We ran DFT-r2SCAN on the (10-10) surface of Sc6MnAs2 in P-62m (18.7 Å film) and found that its work function is 3.00 eV. When the (100) face of ZrSc₂YSb₂ in #107 (4.2-Å-thick slab) is calculated with HSE12s, the work function is 3.43 eV. We ran DFT (LDA) on the (100) surface of WAg in Cmme (7.9 Å film) and found that its work function is 4.39 eV. When the (001) face of Cu₂Ge in #129 (11.9-Å-thick slab) is calculated with rMS-RPBEl, the work function is 4.46 eV. We ran DFT-HSE06 on the (112̄0) face of Ti₄C₂SbP in #187 (6.3-Å-thick slab) and found that its work function is 4.04 eV. When the (001) face of CuAg₄ in #63 (4.0-Å-thick slab) is calculated with DFT-HSE06, the work function is 4.32 eV. When the (100) face of Ga₂Ca₂Sr in #139 (12.1-Å-thick slab) is calculated with DFT-r2SCAN, the work function is 2.80 eV. We ran DFT-PBEsol on the (11-20) surface of MnFe2Co in P-6m2 (4.9 Å film) and found that its work function is 3.97 eV. When a slab cut parallel to the (001) plane of ScGe (~10 Å thick, outermost Sc replaced by Lu) is calculated with DFT (LDA), the work function is 3.08 eV. We ran OFR2 on the (110) surface of Au5Cu in P4/mmm (8.1 Å film) and found that its work function is 4.96 eV. When the (100) surface of LaPd2Ga2 in P4/nmm (6.6 Å film) is calculated with DFT-r2SCAN, the work function is 3.75 eV. We ran DFT-r2SCAN on a slab cut parallel to the (100) plane of Co₅Ta₄ (~12 Å thick ({110} of the parent cubic lattice), outermost Co replaced by Ru) and found that its work function is 3.99 eV. When the (010) face of Ni₃PdCo in #8 (6.4-Å-thick slab) is calculated with DFT-PBEsol, the work function is 4.62 eV. When the (0001) face of Sn₄AgCo₂ in #166 (9.0-Å-thick slab) is calculated with DFT-PBEsol, the work function is 4.23 eV. We ran DFT-HSE06 on the (0001) face of Pd₆La₂B in #164 (10.6-Å-thick slab) and found that its work function is 3.64 eV. When the (001) surface of Ba4AgGe in C2/c (12.3 Å film) is calculated with DFT-HSE06, the work function is 2.25 eV. When a two-dimensional structure of SnZnO₃ in #160 (2-layer slab) is calculated with r²SCAN+D3(BJ) (remark: doubtful), the work function is 5.32 eV. We ran DFT-HSE06 on the (101̄0) face of MoFe₂ in #194 (4.0-Å-thick slab) (remark: doubtful) and found that its work function is 4.18 eV. We ran DFT-r2SCAN on the (101̄0) face of InPdHf in #189 (19.7-Å-thick slab) and found that its work function is 4.25 eV. We ran HISS on the (110) face of RhRu₄Sc₅ in #123 (9.0-Å-thick slab) and found that its work function is 3.95 eV. When the (110) face of YMg₃Ca₂ in #123 (5.4-Å-thick slab) is calculated with r²SCAN+D3(BJ), the work function is 3.22 eV. When the (110) face of MoLuRa₂O₆ in #225 (8.9-Å-thick slab) is calculated with DFT-r2SCAN, the work function is 2.76 eV. We ran DFT-PBEsol on the (100) surface of NbW4Mo2 in Fmm2 (7.9 Å film) and found that its work function is 4.20 eV. When the (101) surface of Ga2Sn2Bi in I4/mmm (3.8 Å film) is calculated with DFT (LDA), the work function is 4.45 eV. When the (100) face of NiEuGe₃ in #107 (8.6-Å-thick slab) is calculated with DFT-HSE06, the work function is 4.21 eV. We ran DFT-PBEsol on the (101̄1) face of Co₆LiGe₆ in #191 (7.5-Å-thick slab) and found that its work function is 4.94 eV. We ran DFT-PBEsol on the (100) face of SnGa₆ in #125 (8.6-Å-thick slab) and found that its work function is 4.08 eV. We ran vdW-DF3-opt2 on the (100) face of ZnPt₂TiLa in #119 (8.1-Å-thick slab) and found that its work function is 3.91 eV. When the (101) face of Ga₄V₂Er in #139 (4.0-Å-thick slab) is calculated with DFT-r2SCAN, the work function is 4.74 eV. We ran DFT-r2SCAN on the (11-20) surface of ScZrSnC in P-6m2 (5.0 Å film) and found that its work function is 3.23 eV. When the (100) face of Bi₄Y₅Se in #87 (14.5-Å-thick slab) is calculated with HISS, the work function is 3.49 eV. We ran DFT-r2SCAN on the (110) face of B2 IrYb (6.9-Å-thick slab) and found that its work function is 3.88 eV.